Calculated properties

Compound, Space group, Functional, Electronic density of states near the Fermi level (within about 0.2 eV) [states/eV per atom]
Sn4AgAu2Cu, "P2/m, no. 10", LDA, 0.334